crystal & case & method & remark & result \\
\hline
oxygen vacancy (V_O) in amorphous indium gallium zinc oxide with In:Ga:Zn = 3:1:2 & O site with 3 In + 1 Zn neighbours, averaged over 4 sites & HSE06 & a learned potential made the glass; not checked against measurements & minimum single-hop barrier for vacancy migration, q = +2 0.36 eV \\
O vacancy holding two H in amorphous In-Ga oxide (In:Ga = 2:1) & site average & DD-PBE0 & a learned potential made the glass; not checked against measurements; in r2SCAN it would probably ionise first at most sites & lowest barrier for a single H hop between metal atoms, charge state 0 0.93 eV \\
low-density amorphous InGaZnO₄ (mass density 4.75 g/cm³) containing an H_i defect & site average & DD-PBE0 & a learned potential made the glass; not checked against measurements & minimum single-hop proton migration barrier to another O, q = +1 0.81 eV \\
oxygen vacancy (V_O) in amorphous gallium zinc oxide with Ga:Zn = 1:1 & site average & HSE06 (relaxed in HSE06) & a learned potential made the glass; not checked against measurements & minimum single-hop barrier for vacancy migration, q = +2 0.78 eV \\
an O vacancy holding one H in amorphous In-Ga-Zn oxide (In:Ga:Zn = 1:3:2) & mean over sites & HSE06 (relaxed in HSE06) & a learned potential made the glass; not checked against measurements & minimum one-step migration barrier of H from a metal cation to a lattice oxygen, giving OH, in the +1 charge state 1.27 eV; lowest barrier for a single H hop between metal atoms, charge state +1 1.72 eV \\
O vacancy holding two H in amorphous In-Ga oxide (In:Ga = 1:1) & site average & HISS & a learned potential made the glass; not checked against measurements & min. single-hop barrier (2 metal-bound H → 1 metal-bound H + OH, charge 0) 1.50 eV; lowest barrier for a single H hop between metal atoms, charge state 0 1.18 eV \\
oxygen vacancy (V_O) in amorphous gallium zinc oxide with Ga:Zn = 5:1 & site average & HSE06 (relaxed in HSE06) & a learned potential made the glass; not checked against measurements & minimum single-hop barrier for vacancy migration, q = +2 0.74 eV \\
V_O+H complex in a-GaZnO with Ga:Zn = 1:2 & averaged over 5 sites with Ga1Zn3 surroundings & HSE06 & a learned potential made the glass; not checked against measurements & lowest barrier for a single H hop between metal atoms, charge state +1 1.31 eV \\